Si(001)-2×1 with adsorbed H on all spectator sites, band of the antisymmetric deformation of SiH3 bonded to Si (2 modes per cell) at the reacting site after the step SiH3Cl(g) → SiH3* + Cl* (at the two atoms of one dimer (bare Si and bare Si)), 2.4 nm² cell | DFT-PBEsol (remark: not checked against measurements; the product may have lower forms; rough, from few k-points) | integrated IR absorption intensity per cell, summed over both in-plane polarisations: 120 km/mol
the gas-phase protolysis NbCl5 + CH3SH → Nb(CH3S)Cl4 + HCl | ωB97X-D3(BJ) | ΔS_r(T = 298 K, P = 1 bar): -14.5 J/(mol K) | ΔZPVE from reactants to products: -2.8 kJ/mol
ordered Hf0.5Zr0.5O2 in Pc, No. 7, rhodium incorporated on the hafnium sublattice, polar orthorhombic phase, Hf and Zr in alternate (001) planes, charge 0, spin 1/2, about C1 symmetry, nucleus: Hf with 7 O at 2.02 to 2.35 Å, 3.44 Å from the atom with the most spin | PBEsol on HSE06 geometries | Voronoi spin population of the atom: 0.001 electrons
monoclinic ZrO2 in P21/c, Ti on Zr's site next to a vacancy of O, charge +2, on the O site with 3 Zr at 2.05 to 2.16 Å, atom: Ti with 6 O at 1.89 to 2.27 Å, part of the defect | DFT-r2SCAN | ground-state q_Bader(Ti): 2.27 e
the gas-phase ligand exchange Ga(C2H5)3 + SiCl(CH3)3 → Ga(C2H5)2Cl + Si(CH2CH3)(CH3)3 | PW6B95-D3(BJ)//ωB97X-D3(BJ) (remark: not checked against measurements) | singlet TS enthalpy relative to isolated reactants (T = 298 K): 100.2 kJ/mol
beta-Si3N4 in P63/m, No. 176, boron incorporated on the silicon sublattice neighboring a nitrogen vacancy defect, on the N site with 3 Si neighbours at a mean 1.73 Å, net spin 0 μB at charge +2 and 1 μB at charge +1 | HISS (remark: one charge is never the lowest (negative U); such values missed their lab check) | photon energy of vertical emission on electron capture at charge +2, if radiative: 2.21 eV | Franck-Condon photoionization energy for electron release from charge +1: 6.55 eV | vertical emission energy for radiative capture of a hole by the defect in charge state +1: 0.08 eV | vertical valence-band-to-defect transition energy, initial charge +2: 4.41 eV
am-HfO2 with a surface OH concentration of 6.7 per nm², C atom (in C12H33HfN4; bonded to 3 H and N; one of 4 alike) of reacted Hf(NEtMe)4 (turned into C12H33HfN4 (with H from the slab, on O)), coverage 0.42 per nm² | r2SCAN on r2SCAN+rVV10 geometries (remark: one small patch, and a learned potential made the glass; other products may be lower) | Bader atomic charge q(C) in the electronic ground state: 0.39 e | Bader atomic charge q(C) in the core-hole final state, hole charge counted: -0.77 e | adsorbate Bader electron gain in the core-hole state (overstates charge transfer): 0.09 | range of initial-state C 1s core-level shifts among like atoms (max − min): 0.47 eV
the gas-phase dissociation Co(CO)(NO)(py) → Co(NO)(py) + CO, py: pyridine | r2SCAN-D4//ωB97X-D3(BJ) (remark: not checked against measurements; the double hybrid and the other functionals disagree) | bond cleavage energy at 0 K: 0.94 eV